Computed values

Pb₂Zn₂STe₃ (space group Pm) by PET-OMAD-S (machine-learned potential) -> bulk elastic modulus 38 GPa